Simulation summary

compound, space group, system, functional, ²⁷Al quadrupolar coupling constant [MHz], N↑ − N↓ in the atom's Voronoi cell [electrons]
alpha-Al2O3, R-3c, "vacancy of O, charge +1, spin 1/2, about C2 symmetry, nucleus: Al with 5 O at 1.79 to 1.96 Å, 2.94 Å from the atom with the most spin, mean of 2 alike", PBEsol on HSE06 geometries, 4.97, 0.107